DFT results

According to HISS, an S vacancy with added NH near the interface of amorphous SiO2 on single-layer MoS2 (1.5 Å inside the MoS2 monolayer, measured from interface 1) (remark: one site in one model; not checked against measurements) has a passivation reaction energy (negative if exothermic) exchanging atoms with N2 molecules and H2 molecules (Fermi level at mid-gap of monolayer MoS2) of -2.88 eV and a passivation reaction energy (negative if exothermic) from NH3, releasing H2 (Fermi level at mid-gap of monolayer MoS2) of -1.66 eV.
At the HSE level, a Si dangling bond (backed by two Si and one Ge, a centre of the Pb family) with added NH2 near the interface of SiO2 on Si0.75Ge0.25(001) pseudomorphic to Si (0.9 Å from interface 1 on the Si0.75Ge0.25 side) (remark: one site in one model; the site was built around H, so may be tight; a lower structure may be missing; not checked against measurements) shows an energy of the passivation reaction with N2 and H2 molecules as atom reservoirs, Fermi level at the mid-gap of Si0.75Ge0.25, exothermic < 0 of -2.22 eV and a defect passivation reaction energy from NH3 evolving 1/2 H2, exothermic negative, EF at midgap of Si0.75Ge0.25 of -1.10 eV.
At the HISS level, an As vacancy with added NH near the interface of Al2O3 on As-terminated In0.5Ga0.5As(001) (depth 1.1 Å in the In0.5Ga0.5As, upper As-terminated (001) face against Al2O3, interface 1) (remark: one site in one model; not checked against measurements) shows an energy of the passivation reaction with N2 and H2 molecules as atom reservoirs, Fermi level at the mid-gap of In0.5Ga0.5As, exothermic < 0 of -1.56 eV and a passivation reaction energy (negative if exothermic) from NH3, releasing H2 (Fermi level at mid-gap of In0.5Ga0.5As) of -0.33 eV.
At the r²SCAN level, an interfacial O-vacancy–NH complex at the amorphous SiO2/β-Ga2O3(-201) interface (β-Ga2O3, d = 1.0 Å from interface 1) (remark: one site in one model; the passivant doesn't stay bonded at the defect; not checked against measurements) shows a passivation reaction energy (negative if exothermic) exchanging atoms with N2 molecules and H2 molecules (Fermi level at mid-gap of β-Ga2O3) of -1.46 eV and a passivation reaction energy (negative if exothermic) from NH3, releasing H2 (Fermi level at mid-gap of β-Ga2O3) of -0.47 eV.